| crystal | space group | system | functional | result |
|---|---|---|---|---|
| RbInO2 | C2/c, monoclinic | - | a learned potential, on slabs that it relaxed and DFT didn't | area-weighted surface energy of the Wulff shape (MLIP-relaxed slabs, no DFT relaxation) 0.29 J/m2; fractional contribution of the dominant facet family to the Wulff surface area, using MLFF-relaxed rather than DFT-relaxed slabs 63 %; flatness of the equilibrium crystal shape from slabs relaxed with a machine-learning potential rather than DFT 1.27; elongation of the Wulff construction from slabs optimized with a machine learning interatomic potential but not with DFT 2.51; Wulff particle sphericity Ψ (surface slabs relaxed by a machine-learning force field, not DFT) 0.79 |
| Co2BeSi | Fm-3m | - | a learned potential, on slabs that it relaxed and DFT didn't | area-weighted surface energy of the Wulff shape (MLIP-relaxed slabs, no DFT relaxation) 2.78 J/m2; fractional contribution of the dominant facet family to the Wulff surface area, using MLFF-relaxed rather than DFT-relaxed slabs 82 %; flatness of the equilibrium crystal shape from slabs relaxed with a machine-learning potential rather than DFT 1; elongation of the Wulff construction from slabs optimized with a machine learning interatomic potential but not with DFT 1; Wulff particle sphericity Ψ (surface slabs relaxed by a machine-learning force field, not DFT) 0.94 |
| CsSc6Sb2Te7 | P-31m, trigonal | - | a learned potential, on slabs that it relaxed and DFT didn't | area-weighted surface energy of the Wulff shape (MLIP-relaxed slabs, no DFT relaxation) 0.31 J/m2; fractional contribution of the dominant facet family to the Wulff surface area, using MLFF-relaxed rather than DFT-relaxed slabs 48 %; flatness of the equilibrium crystal shape from slabs relaxed with a machine-learning potential rather than DFT 2.35; elongation of the Wulff construction from slabs optimized with a machine learning interatomic potential but not with DFT 1; Wulff particle sphericity Ψ (surface slabs relaxed by a machine-learning force field, not DFT) 0.77 |
| La2Ni2Br | P-6m2, hexagonal | - | a learned potential, on slabs that it relaxed and DFT didn't | area-weighted surface energy of the Wulff shape (MLIP-relaxed slabs, no DFT relaxation) 0.85 J/m2; fractional contribution of the dominant facet family to the Wulff surface area, using MLFF-relaxed rather than DFT-relaxed slabs 37 %; flatness of the equilibrium crystal shape from slabs relaxed with a machine-learning potential rather than DFT 1.91; elongation of the Wulff construction from slabs optimized with a machine learning interatomic potential but not with DFT 1; Wulff particle sphericity Ψ (surface slabs relaxed by a machine-learning force field, not DFT) 0.90 |
| NiAs-type MgTe | P63/mmc | - | a learned potential, on slabs that it relaxed and DFT didn't | area-weighted surface energy of the Wulff shape (MLIP-relaxed slabs, no DFT relaxation) 0.55 J/m2; fractional contribution of the dominant facet family to the Wulff surface area, using MLFF-relaxed rather than DFT-relaxed slabs 37 %; flatness of the equilibrium crystal shape from slabs relaxed with a machine-learning potential rather than DFT 1.1; elongation of the Wulff construction from slabs optimized with a machine learning interatomic potential but not with DFT 1; Wulff particle sphericity Ψ (surface slabs relaxed by a machine-learning force field, not DFT) 0.96 |
| stannite-type Cu2ZnSiTe4 | - | - | a learned potential, on slabs that it relaxed and DFT didn't | area-weighted surface energy of the Wulff shape (MLIP-relaxed slabs, no DFT relaxation) 0.54 J/m2; fractional contribution of the dominant facet family to the Wulff surface area, using MLFF-relaxed rather than DFT-relaxed slabs 34 %; flatness of the equilibrium crystal shape from slabs relaxed with a machine-learning potential rather than DFT 1.2; elongation of the Wulff construction from slabs optimized with a machine learning interatomic potential but not with DFT 1; Wulff particle sphericity Ψ (surface slabs relaxed by a machine-learning force field, not DFT) 0.95 |
| Bi2Zr6O15 | P21 | face: (4 1 -1) | a learned potential, on slabs that it relaxed and DFT didn't | area-weighted surface energy of the Wulff shape (MLIP-relaxed slabs, no DFT relaxation) 1.08 J/m2; fractional contribution of the dominant facet family to the Wulff surface area, using MLFF-relaxed rather than DFT-relaxed slabs 35 %; flatness of the equilibrium crystal shape from slabs relaxed with a machine-learning potential rather than DFT 1.71; elongation of the Wulff construction from slabs optimized with a machine learning interatomic potential but not with DFT 1.13; Wulff particle sphericity Ψ (surface slabs relaxed by a machine-learning force field, not DFT) 0.87; percentage of total facet area on the {41−1} form of the equilibrium habit, from slabs relaxed by a machine-learned force field (MLFF) without DFT relaxation 23 % |
| CsCuSnS3 | P-4m2, tetragonal | - | a learned potential, on slabs that it relaxed and DFT didn't | area-weighted surface energy of the Wulff shape (MLIP-relaxed slabs, no DFT relaxation) 0.26 J/m2; fractional contribution of the dominant facet family to the Wulff surface area, using MLFF-relaxed rather than DFT-relaxed slabs 59 %; flatness of the equilibrium crystal shape from slabs relaxed with a machine-learning potential rather than DFT 3.25; elongation of the Wulff construction from slabs optimized with a machine learning interatomic potential but not with DFT 1; Wulff particle sphericity Ψ (surface slabs relaxed by a machine-learning force field, not DFT) 0.74 |
| Tl2Ni3Fe3Te6 | P-6, hexagonal | - | a learned potential, on slabs that it relaxed and DFT didn't | area-weighted surface energy of the Wulff shape (MLIP-relaxed slabs, no DFT relaxation) 0.39 J/m2; fractional contribution of the dominant facet family to the Wulff surface area, using MLFF-relaxed rather than DFT-relaxed slabs 66 %; flatness of the equilibrium crystal shape from slabs relaxed with a machine-learning potential rather than DFT 1; elongation of the Wulff construction from slabs optimized with a machine learning interatomic potential but not with DFT 2.18; Wulff particle sphericity Ψ (surface slabs relaxed by a machine-learning force field, not DFT) 0.87 |
| Fe6GeSb3 | P63/m, hexagonal | - | a learned potential, on slabs that it relaxed and DFT didn't | area-weighted surface energy of the Wulff shape (MLIP-relaxed slabs, no DFT relaxation) 0.91 J/m2; fractional contribution of the dominant facet family to the Wulff surface area, using MLFF-relaxed rather than DFT-relaxed slabs 62 %; flatness of the equilibrium crystal shape from slabs relaxed with a machine-learning potential rather than DFT 1; elongation of the Wulff construction from slabs optimized with a machine learning interatomic potential but not with DFT 1.75; Wulff particle sphericity Ψ (surface slabs relaxed by a machine-learning force field, not DFT) 0.90 |
| LaPt2Ga4 | I4/mmm, tetragonal | face: (0 0 1) | a learned potential, on slabs that it relaxed and DFT didn't | area-weighted surface energy of the Wulff shape (MLIP-relaxed slabs, no DFT relaxation) 1.01 J/m2; fractional contribution of the dominant facet family to the Wulff surface area, using MLFF-relaxed rather than DFT-relaxed slabs 36 %; flatness of the equilibrium crystal shape from slabs relaxed with a machine-learning potential rather than DFT 1.33; elongation of the Wulff construction from slabs optimized with a machine learning interatomic potential but not with DFT 1; Wulff particle sphericity Ψ (surface slabs relaxed by a machine-learning force field, not DFT) 0.93; A({001})/A_total in the Wulff construction (slabs relaxed by MLIP only, not DFT) 28 % |
| KCa2Ta3O10 | P21/m, monoclinic | - | a learned potential, on slabs that it relaxed and DFT didn't | area-weighted surface energy of the Wulff shape (MLIP-relaxed slabs, no DFT relaxation) 0.75 J/m2; fractional contribution of the dominant facet family to the Wulff surface area, using MLFF-relaxed rather than DFT-relaxed slabs 57 %; flatness of the equilibrium crystal shape from slabs relaxed with a machine-learning potential rather than DFT 2.84; elongation of the Wulff construction from slabs optimized with a machine learning interatomic potential but not with DFT 1.02; Wulff particle sphericity Ψ (surface slabs relaxed by a machine-learning force field, not DFT) 0.74 |